[DFT-LDA] Ir4YCa in F-43m, No. 216 (remark: doubtful: it includes the strain energy of another functional's geometry): formation energy = -0.63 eV per atom